First-principles data

Am1 Ca3 Mn2 O8 (P4mm, #99) / r²SCAN+U / density of states at the Fermi level with spin-orbit coupling: 0.14 per eV per atom
Ca1 In2 Pt4 Y1 (P6̄m2, #187) / r²SCAN / density of states at the Fermi level with spin-orbit coupling: 0.38 per eV per atom
Ag4 Bi1 P10 (R3m, #160) / r²SCAN / density of states at the Fermi level with spin-orbit coupling: 0.19 per eV per atom
Ag1 Ir1 Sr3 (C2/m, #12) / r²SCAN / density of states at the Fermi level with spin-orbit coupling: 0.61 per eV per atom
Ca3 N6 Sc2 Ta1 (C2/m, #12) / r²SCAN / density of states at the Fermi level with spin-orbit coupling: 0.39 per eV per atom / E_coh (SOC): 5.76 eV atom⁻¹
Co3 Sn1 Zr2 (P6₃/mmc, #194) / r²SCAN / density of states at the Fermi level with spin-orbit coupling: 0.51 per eV per atom
Ba4IrPt (C2/c) / r²SCAN+rVV10 / density of states at the Fermi level with spin-orbit coupling: 0.63 per eV per atom
Co1 Ta5 (C2/m, #12) / r²SCAN / density of states at the Fermi level with spin-orbit coupling: 0.69 per eV per atom / E_coh (SOC): 7.07 eV atom⁻¹